In2AlN3 [Cmc21, orthorhombic]; r2SCAN; K0 162 GPa
RaPo [P63/mmc, hexagonal]; r2SCAN; K0 25 GPa
Cu3Sc2InO6 [P63/mcm, hexagonal]; r²SCAN+U; K0 143 GPa
Pb8NiSi6O21 [R-3c]; r2SCAN; K0 53 GPa